DFT results

LAK on r2SCAN geometries predicts that an O atom (bonded to 4 In at 2.15 to 2.60 Å) in In2O3 in the amorphous phase (undefected host, quenched structure no. 1) (remark: such values missed their lab check; a learned potential made the glass) has a ¹⁷O QCC (C_Q) of 3.13 MHz. DFT-PBEsol predicts that the band of the skeletal bend at CH bonded to two C and Hf (the lower in wavenumber of 2 such; 2 modes per cell) at the reacting site before the step O-Hf(C5H5)(NMe2)2* → O-HfH(C5H5)(NMe2)* + MeN=CH2 (earlier: HfCp(NMe2)3 binds at O-H and loses NMe2 as HNMe2) on SiO2(101) (α-cristobalite, 4.9 single silanols/nm²) (computational cell 1.6 nm² in area) (remark: such values missed their lab check in r2SCAN+rVV10) has an intensity-weighted average harmonic wavenumber of 613 cm⁻¹. DFT-HSE06 gives B on Ga's site next to a vacancy of N in wurtzite GaN in P63mc (in its lowest form at each charge) (remark: its two charges lie on unlike sites or axes; not checked against measurements) a (+/3+) CTL above the VBM of 0.77 eV, a pressure dependence of the (+3/+1) level above E_V, d(E_T − E_V)/dP of -39 meV/GPa and a pressure coefficient of E_C − ε(+3/+1) of 78 meV/GPa. DFT-r2SCAN gives an O atom (bonded to 1 In, 1 Ga and 1 Zn; 2.61 Å from the defect) at interstitial H (charge -1; as a hydroxyl; nearest metals Ga at 2.4 Å, In at 2.6 Å, Zn at 2.9 Å, Ga at 3.1 Å and Ga at 3.3 Å) in amorphous In-Ga-Zn oxide (In:Ga:Zn = 1:1:2) (remark: not checked against measurements; a learned potential made the glass; metals trap two of the electrons, and in HSE06 such forms are almost never as stable as charge +1; includes a lasting rearrangement of the glass; without the cell's charged background, about 0.2 eV higher per unit of positive charge; with the core hole its sign may differ) an initial-state chemical shift of the O 1s binding energy from its mean in the defect-free film of -0.31 eV and an O 1s binding energy shift in the initial-state approximation, relative to the same atom without the defect of -0.14 eV. DFT (LDA) predicts that the polar Pca2₁ phase of Hf0.5Zr0.5O2 with 6.25 cat.% Ce ((001) film, -1% biaxial strain, one Hf15Zr15Ce2O64 SQS, lowest-barrier unconstrained switching path found, 32 f.u.) (remark: not checked against measurements) has a ferroelectric switching barrier of 37.3 meV per formula unit. r2SCAN+rVV10 gives the polar Pca2₁ phase of ZrO2 with 3.12 cat.% Sn (stress-free, Zr31SnO64 SQS supercell, one configuration) (remark: not checked against measurements) an average high-frequency dielectric constant ε_∞ of 5.05. RPBE predicts that cadmium(II) telluride in F-43m, no. 216 (pure shear stress on the (111) plane in the [11-2] direction) has a true stress in shear at 59.5% strain of 2.25 GPa. ωB97M-V/SMD//B3LYP-D4 predicts that aqueous Si-Sn scission with F⁻ as the etching species (SiH3-SnH3 cluster for SiGeSn) (explicit solvation by 3 further H2O, 1 mol dm⁻³ etchant, by an associative mechanism) (remark: this method missed its lab check; the change with temperature is unreliable) has a Gibbs free energy of activation ΔG‡ at 80 °C for the greatest climb from the reactants or any previously reached minimum of 71.5 kJ mol⁻¹ and a log10 of the pseudo-first-order Eyring rate constant per bond in s⁻¹ at 80 °C and 1 mol/L etchant of 2.3. transition-state theory on HSE06-D3(BJ)//r2SCAN+rVV10 predicts that bis(ethylcyclopentadienyl)ruthenium adsorbed on a full inhibitor layer of (dimethylamino)trimethylsilane (bound by SiMe3(NMe2) + H* → SiC3H9* + C2H7N; 3.9 per nm²) on amorphous Ta2O5 with 4.7 OH/nm² (10 Pa gas pressure, 1.27 nm² cell) (remark: not checked against measurements; crowded by its periodic images; one patch of a glass that a learned potential made; the slab has a lower form; with estimated vibrations) has a log₁₀ of the equilibrium fractional surface coverage of the undissociated molecule at 250 °C, reactions excluded of -7.0. ωB97M-V//PBE0-D3(BJ) predicts that the gas-phase reaction Ir(hfac)(chd) + H2 → IrH(chd) + Hhfac (chd: 1,3-cyclohexadiene, hfac: hexafluoroacetylacetonato) (remark: not checked against measurements) has a 298 K reaction enthalpy of 176.4 kJ mol⁻¹, a ΔG_rxn at 298 K and 1 bar of 152 kJ mol⁻¹, a ΔG_rxn at 500 K and 1 bar of 133 kJ mol⁻¹ and a ΔG_rxn at 700 K and 1 bar of 115 kJ mol⁻¹. PBEsol + Boltzmann transport with electron-phonon scattering gives LiMgPdSb in F-43m, no. 216 (remark: the same calculation in r2SCAN missed its lab check on Hall coefficients for a constant mean free path; the lattice has imaginary phonons at 295 K in one or more functionals) an ordinary low-field Hall coefficient R_H at 295 K (negative for electrons) of 19.0 ×10⁻¹⁰ m³/C and a 295 K carrier Hall mobility (phonon scattering only) of 41 cm²/(V s). HSE06 on r2SCAN geometries gives an In atom (bonded to 6 O; 4.00 Å from the defect) at an O vacancy holding one H (charge -1; as H on metal; the missing O was bonded to 2 In and 1 Ga; nearest metals In at 2.0 Å, In at 2.0 Å, In at 3.4 Å, In at 3.4 Å and In at 3.5 Å) in amorphous indium-gallium oxide (3:1 In:Ga) (remark: such values missed their lab check, which had only other elements; a learned potential made the glass; metals trap two of the electrons, and in HSE06 such forms are almost never as stable as charge +1) a ¹¹⁵In quadrupolar coupling constant C_Q of 209 MHz.